Within DFT-LDA, Ag2B2TeS2Se (C2) (remark: doubtful: the cell and its end members may not have kept one structure) is found to have an E_mix (ref. Ag2B2S3Se and Ag2B2Te3Se, both C2) of -2.618 meV/atom.